GeS2 (space group P42/nmc), Pt substituting for Ge, 1 in 8; r2SCAN+D3(BJ) (remark: doubtful); extinction coefficient at 193 nm: 2.002
Be3CdZn3S7 (space group R3m), neutral Li interstitial, 42-atom cell; r2SCAN; calculated widest gap near the Fermi level: 2.329 eV; calculated gap between filled and empty levels: 0.000 eV
Ba7Bi3O2 (space group #139), neutral N at an interstitial site, relative to the pure elements, supercell of 24 atoms; r2SCAN+SOC (remark: doubtful: it includes the strain energy of another functional's geometry); formation energy: -0.09 eV
HfNb2N (space group #129), (100)-oriented surface, 9.7 Å thin film; r2SCAN; surface energy: 2.41 J/m2